First-principles data

Q: What does r2SCAN+rVV10 give for the reaction O-H* + SbCl3 → O-SbCl2* + HCl (first ligand exchange) on hydroxylated alpha-Al₂O₃ (0001) surface with 15.3 bridging OH groups per square nanometre (surface cell area 1.37 nm²)?
A: The ZPE correction to the activation barrier, relative to the adsorbed state is -0.13 eV, the ZPE contribution to the saddle-point energy relative to the separated reactants is -0.12 eV, the ZPE correction to the adsorption energy of the unreacted adsorbed state is 0.02 eV and the zero-point correction to ΔE_rxn, from the separated reactants to the separated products is -0.15 eV.

Task: estimate the rev-vdW-DF2 result for an ordered monolayer of the sulfonic acid C4H10O3S (R-SO3H → RSO3* + H*, R = butyl, H* on a surface anion) on pristine (001) facet of monoclinic-phase ZrO₂ (surface density 2.48 molecules per nm², 2 in each cell) (remark: this kind of calculation missed its lab check; such changes were mostly too negative; the surface may rebuild to a lower form; includes a rearrangement of the surface).
Answer: coating-induced vacuum level shift without band bending -1.01 eV

Task: estimate the r2SCAN ΔSCF on r2SCAN+rVV10 geometries result for a surface Hf atom (bonded to 4 O and 2 F, and to O of the adsorbate; 1.0 Å below the adsorbate-free surface's top heavy atom) beside intact adsorbed H2O2 on fluorinated m-HfO₂(001) with 7.6 bridging F/nm² (θ = 0.95 nm⁻²) (remark: its lab check passed, but had no case like this; one of several forms of this termination; the surface is metastable, as it has a lower form; its calibration, in a metal, may not carry over; less sure for a transition metal in a compound).
Answer: Hf 4f7/2 BE (vs. E_vac of the adsorbate-free surface, one-point calibration to experiment) 22.77 eV

Q: What does TASK on r2SCAN+rVV10 geometries give for a shorted capacitor of polar (Pca21) ZrO2 (001) between Ti-ended TiN(111) electrodes (8 cation planes thick, rock-salt TiN strained to fit the film, abrupt single-domain model, polarization counted from cubic fluorite, with 1/2 N added for each outermost cation at its top interface, polarized away from the top interface) (remark: not checked against measurements; a band edge is near the Fermi level in r2SCAN+rVV10, so carriers may spill into the film)?
A: The out-of-plane E-field in the film (negative if depolarizing) is -5.3 MV/cm.

Task: estimate the RPBE//rev-vdW-DF2 result for the step CH₃N(CH₂)CH₂* → CH₂NCH₂* + CH₃* on the (001) surface of η2-CuAl (b < c < a) with Al/Cu termination (remark: a stray imaginary mode, so a lower structure may lie near).
Answer: forward barrier E_a,fwd, referenced to the adsorbed reactant 1.77 eV

Task: estimate the HSE06 on r2SCAN+rVV10 geometries result for 2H-WS2 (P63/mmc) with Sb on 6.25% of the S sites (2.3×10²¹ cm⁻³) (bulk layered crystal, periodic array of neutral dopants, at the undoped r2SCAN+rVV10 lattice, no spin-orbit coupling) (remark: not checked against measurements; its carriers are neither clearly free nor bound).
Answer: computed doped-minus-undoped band gap difference using the host-like band edges -0.243 eV

Q: What does rev-vdW-DF2 give for an ordered monolayer of the carboxylic acid C11H5F17O2 (R-COOH → RCOO* + ½ H2, R = 1H,1H,2H,2H-perfluorodecyl) on bare Pd(111) surface (surface density 3.05 molecules per nm², 1 in each cell) (remark: this kind of calculation missed its lab check; r2SCAN+rVV10's magnetism here may be an artefact; such changes were mostly too negative)?
A: The work function shift ΔΦ on coating is 0.58 eV.

Q: What does binary-encounter-Bethe (BEB) theory on G0W0 levels//ωB97X-D3(BJ) give for gaseous MnOCl2 (name: dichlorooxomanganese) (remark: not checked against measurements)?
A: The maximum total ionisation cross section by electron impact is 11.1 Å² and the electron energy at the ionization cross section maximum is 82 eV.